DFT results

Within r2SCAN+SOC, a neutral germanium interstitial in BaMg₄Ge₃ (P4/mmm) (32-atom cell, μi = μi(pure element)) (remark: doubtful: it includes the strain energy of another functional's geometry) is found to have a formation energy of 1.5 eV.

CaYRhGa (Amm2) was studied in PET-OMAD-S (machine-learned potential), where its lowest optical phonon at the zone centre (negative if imaginary) equals 104.3 cm⁻¹.

Y2Pt2Ga2Sn (P1) was studied in DFT-r2SCAN, where its volume equals 20 Å³ per atom.

TaWAu (P4/nmm) was studied in DFT-r2SCAN, where its density of states within about 0.2 eV of the Fermi level equals 0.680 states/eV per atom.

Within DFT-HSE06, a neutral oxygen interstitial in SrGa₂O₄ (Ama2) (42-atom cell, μi = μi(pure element)) is found to have a formation energy of 2.3 eV.

The (001) surface of RuSeTe (P213) (6.2 Å film) was studied in HISS (remark: doubtful: it includes the strain energy of another functional's geometry), where its surface energy equals 1.0 J/m².

Within PET-MAD-S 1.6 (machine-learned potential), Ag substituting for Zn in HgZnSe2 (P-4m2) (1 in 8) is found to have a substitution energy of 1.8 eV.

Cd₆ZnS₄Se₃ (R3m) was studied in DFT-HSE06, where its theoretical widest gap near the Fermi level equals 1.645 eV and its theoretical gap between filled and empty levels equals 1.645 eV.

Sn substituting for As in Ti2As (Pnma) (1 in 8) was studied in DFT-r2SCAN, where its substitution energy equals 2.4 eV.

A neutral Sc vacancy in ScIrCoB2 (I-4m2) (25-atom cell, from the pure elements) was studied in r2SCAN+rVV10, where its formation energy equals 4.6 eV.

Within optB88-vdW, the (0001) surface of Ni3In (P63/mmc) (10.4 Å film) is found to have a density of states within about 0.2 eV of the Fermi level of 1.273 states/eV per atom, a spin polarisation near the Fermi level of -48.42 % and a largest spin moment on one atom of 0.256 μB.

Within DFT-PBEsol, a neutral zirconium vacancy defect (6-fold site) in Zr₃N₄ (R3̄m) (supercell of 28 atoms) is found to have a largest spin moment on one atom of 0.000 μB.